Calculated properties

[r²SCAN+SOC] TiZrAg (I4mm): calculated band gap = 0.00 eV
[GW (G0W0@HSE06)] fluorite CdF2 (Fm-3m), -2.25% uniaxial strain along [111]: calculated band gap = 6.47 eV [measured: unstrained CdF2 (cubic fluorite, Fm-3m): band gap 8.0 eV]
[RS-DDH] cubic perovskite SrSiO3, -2.4% uniaxial strain along [110], other dimensions held: calculated band gap = 5.74 eV
[PBEsol+DMFT] tetragonal Cu2FeI4 (I-42m): calculated band gap = 1.98 eV
[DFT-LDA] tetragonal YGaO2S (P4mm), on the lattice of YAlO2S: calculated band gap = 2.33 eV
[HSE06 hybrid DFT] tetragonal Cs2ThBr5I (I4mm): calculated band gap = 4.75 eV
[rMS-RPBEl] rhombohedral SrCaMg3Ga (R3m): calculated band gap = 0.00 eV
[HSE06 hybrid DFT] cubic Cs2KLaI6 (Fm-3m): calculated band gap = 4.45 eV
[r2SCAN meta-GGA] tetragonal NiAg2In (I4/mmm), on the lattice of AuAg2In: calculated band gap = 0.00 eV
[HSE06 hybrid DFT] cubic Ba2TaMnO6 (Fm-3m) (remark: not the ground state): calculated band gap = 0.00 eV
[r²SCAN+D3(BJ)] LaMo2Si2N (I4/mmm): calculated band gap = 0.00 eV
[AM05] antifluorite Mg2Ge: calculated band gap = 0.25 eV [measured: band gap 0.54 eV (antifluorite, 298 K, indirect)]